First-principles data

Q: What does DFT-r2SCAN give for Ba8InGa2 (space group No. 12)?
A: The electrons per atom (filled shells, Ba 5p) is 6.0, the band centre from the Fermi level (filled shells, Ba 5p) is -14.46 eV, the electrons per atom (filled shells, In 5s) is 1.7, the band centre from the Fermi level (filled shells, In 5s) is -4.90 eV, the electrons per atom (filled shells, In 5p) is 3.5 and the band centre from the Fermi level (filled shells, In 5p) is -0.85 eV.

Q: What does DFT-r2SCAN give for LaPt2Zn (space group No. 59)?
A: The volume is 20.8 Å³/atom.

Task: estimate the DFT-r2SCAN result for WIr2Zn2 (space group No. 65).
Answer: mean Bader basin volume (W) 12.5 Å³, mean Bader basin volume (Ir) 17.4 Å³ and mean Bader basin volume (Zn) 13.6 Å³

Task: estimate the DFT-r2SCAN result for BaSc2O4 (space group No. 62).
Answer: bulk over shear modulus 1.89, longitudinal sound speed 6.95 km/s, transverse sound speed 3.87 km/s, mean sound speed 4.31 km/s, Debye temperature 541 K and minimum lattice thermal conductivity 1.5 W/(m K)

Task: estimate the DFT-r2SCAN result for ScIr2Ga4 (space group No. 166).
Answer: states at the Fermi level per eV per atom of its element (Sc 3d) 0.64, states at the Fermi level per eV per atom of its element (Ir 5d) 0.41, states at the Fermi level per eV per atom of its element (Ga 4s) 0.054 and states at the Fermi level per eV per atom of its element (Ga 4p) 0.28

Task: estimate the r²SCAN+rVV10 result for AgTcH2F8 (space group No. 2).
Answer: magnetisation 0.16 T

Q: What does DFT-r2SCAN give for La3ScS6 (space group No. 58)?
A: The volume is 23.7 Å³/atom.

Q: What does DFT-r2SCAN give for TlV2SbO8 (space group No. 62)?
A: The mean Bader basin volume (Tl) is 28.9 Å³, the mean Bader basin volume (V) is 7.5 Å³, the mean Bader basin volume (Sb) is 8.8 Å³ and the mean Bader basin volume (O) is 15.7 Å³.

Task: estimate the r²SCAN+rVV10 result for CsLiZrSe3 (space group No. 11).
Answer: quadrupole coupling size (Li) 0.019 MHz, highest NQR line (Li) 0.011 MHz, field gradient Vzz (Zr) -3.87 ×10²¹ V/m², field gradient's asymmetry (Zr) 0.30, quadrupole coupling size (Zr) 16.5 MHz and highest NQR line (Zr) 4.85 MHz

Q: What does DFT-r2SCAN give for Ta4V2Si5 (space group No. 72)?
A: The formation energy is -0.61 eV/atom.

Q: What does DFT-r2SCAN give for La2Pt4CuSn3 (space group No. 115)?
A: The wavelength (dip in reflectance) is 400 nm and the reflectance (dip in reflectance) is 34 %.

Q: What does GW (G0W0 from r²SCAN) give for Sr3Al2WO9 (space group No. 164)?
A: The theoretical least direct gap is 4.44 eV, the quasiparticle weight at valence top is 0.78, the quasiparticle weight at conduction bottom is 0.80, the theoretical band gap with spin-orbit coupling is 4.21 eV and the theoretical least direct gap with spin-orbit coupling is 4.33 eV.

Task: estimate the r²SCAN+rVV10 result for Nb4MoS10 (space group No. 160).
Answer: log moment slope with log volume 0.40 and hydrostatic bulk modulus 38.8 GPa

Task: estimate the DFT-r2SCAN result for Sc5Mn (space group C2/m).
Answer: elastic constant (C11) 101 GPa, elastic constant (C12) 34.3 GPa, elastic constant (C13) 35.2 GPa, elastic constant (C22) 89.6 GPa, elastic constant (C23) 45.2 GPa and elastic constant (C33) 94.7 GPa

Q: What does r²SCAN+rVV10 give for Cs3HF2 (space group P-3m1)?
A: The mean Bader charge (Cs) is 0.85 e, the mean Bader charge (H) is -0.76 e and the mean Bader charge (F) is -0.89 e.

Task: estimate the DFT-r2SCAN result for Na3Y3HfS8 (space group R-3m).
Answer: gap slope with pressure -39.0 meV/GPa, theoretical gap slope with log volume 1.62 eV, theoretical least direct gap slope with log volume 1.62 eV and hydrostatic bulk modulus 41.4 GPa

Task: estimate the r²SCAN+rVV10 result for In4AsSe3 (space group No. 139).
Answer: wavelength (dip in reflectance) 630 nm and reflectance (dip in reflectance) 17 %

Q: What does DFT-r2SCAN give for Y2CuAg (space group No. 123)?
A: The field gradient Vzz (Y) is 0.60 ×10²¹ V/m², the field gradient's asymmetry (Y) is 0.94, the field gradient Vzz (Cu) is -0.17 ×10²¹ V/m², the field gradient's asymmetry (Cu) is 0.00, the quadrupole coupling size (Cu) is 0.910 MHz and the highest NQR line (Cu) is 0.455 MHz.

Task: estimate the r²SCAN+rVV10 result for C3H20Cl2N2O5Pt (space group P-1).
Answer: electrons per atom (filled shells, N 2p) 3.8, band centre from the valence band top (filled shells, N 2p) -5.87 eV, electrons per atom (filled shells, H 1s) 0.5, band centre from the valence band top (filled shells, H 1s) -5.84 eV, electrons per atom (filled shells, Pt 5d) 7.9 and band centre from the valence band top (filled shells, Pt 5d) -3.36 eV

Task: estimate the DFT-r2SCAN result for CaPt6Ga12 (space group No. 166).
Answer: absorption of a small sphere in water (400 to 700 nm) 11 μm²/μm³ and absorption of a small sphere in water (700 to 1350 nm) 3.3 μm²/μm³

Q: What does r²SCAN+rVV10 give for CuIn5Se8 (space group No. 111)?
A: The field gradient Vzz (Cu) is -0.90 ×10²¹ V/m², the field gradient's asymmetry (Cu) is 0.00, the quadrupole coupling size (Cu) is 4.81 MHz and the highest NQR line (Cu) is 2.41 MHz.

Task: estimate the DFT-r2SCAN result for La2Mg3 (space group No. 123).
Answer: formation energy -0.09 eV/atom

Task: estimate the r²SCAN+rVV10 result for CH5N5O6PbS (space group P-1).
Answer: nearest neighbours (N–H) 1.01 Å, nearest neighbours (N–O) 1.23 Å, nearest neighbours (C–N) 1.32 Å, nearest neighbours (C–S) 1.72 Å and nearest neighbours (Pb–N) 2.57 Å

Task: estimate the DFT-r2SCAN result for Ca5Al2As6 (space group Pbam).
Answer: electron mass (along b) 0.28 m_e, electron mass (along c) 0.34 m_e and electron mass (along a) 1.7 m_e